Mg3TeO6 (R-3); DFT-HSE06; net spin moment 0.00 μ_B/atom
B20 CoSi (P213); DFT-r2SCAN; net spin moment 0.00 μ_B/atom
GeSe₂ (Ibam, orthorhombic); r²SCAN+rVV10; net spin moment 0.00 μ_B/atom
La₄Ge₂I₃ (P3̄m1, trigonal); r²SCAN+rVV10; net spin moment 0.00 μ_B/atom
L12 NbRu₃; DFT-r2SCAN; net spin moment 0.00 μ_B/atom
Ag₂GeTeS₂ (Cc, monoclinic); DFT-r2SCAN; net spin moment 0.00 μ_B/atom
Sc2SBr2 (R-3m); rev-vdW-DF2; net spin moment 0.00 μ_B/atom
ZrTi₂Sb (Cmcm, orthorhombic); DFT-r2SCAN; net spin moment 0.00 μ_B/atom
La₅IrSe₄ (I4/mmm, tetragonal); DFT-r2SCAN; net spin moment 0.00 μ_B/atom
Ag₂CdSiTeSe₃ (Pc, monoclinic); DFT-HSE06; net spin moment 0.00 μ_B/atom
monoclinic CuF₂; r²SCAN+U; net spin moment 0.00 μ_B/atom
Nd5CuBi3 (P63/mcm); r²SCAN+rVV10 (remark: 4f moments left out; the magnetic order is undecided); net spin moment 0.10 μ_B/atom
GaAsO₄ (P2₁/c, monoclinic); DFT-r2SCAN; net spin moment 0.00 μ_B/atom
Ba₃WN₃ (P6₃/m, hexagonal); DFT-r2SCAN; net spin moment 0.00 μ_B/atom
YSb₃S₆ (P2₁/m, monoclinic); r²SCAN+rVV10; net spin moment 0.00 μ_B/atom
LiSbTeO₆ (R3, rhombohedral); DFT-r2SCAN; net spin moment 0.00 μ_B/atom